DFT results

We ran LDA on a neutral silicon antisite on the germanium site (site 2 of 8) in SnGe4Si in Pm (24-atom host supercell, chemical potentials taken from the elemental phases) (remark: doubtful: it includes the strain energy of another functional's geometry) and found that its E_f is 0.1 eV. We ran vdW-DF2 on a neutral magnesium antisite on the copper site (14-fold site) in Cu4RhMg5 in P4/mmm (40-atom host supercell, chemical potentials taken from the elemental phases) (remark: doubtful: it includes the strain energy of another functional's geometry) and found that its E_f is 0.9 eV.